DFT-r2SCAN predicts that an ordered alloy formed by replacing 1 out of every 16 Mo atoms with Sc in Mo (Im3̄m) (neutral Mo15Sc cell of symmetry Pm-3m) (remark: good to about 1 Å³) has a volume change per Sc atom (from the pure host) of 2.8 Å³.